| crystal | symmetry | system | theory | remark | electron effective mass [m_e] |
|---|---|---|---|---|---|
| AuMgRbTe2 | #119 | - | TM | - | 0.14 |
| MgCaRb2Sb2 | #115 | uniaxial strain ∥ [001]: +0.5% | DFT (PBEsol) | - | 0.16 |
| Cd2CoC10N4O8H14Cl4 | #2 | - | DFT (r2SCAN) | doubtful | 5.27 |
| Pt3PdS8 | R-3m | - | rMS-RPBEl | - | 0.40 |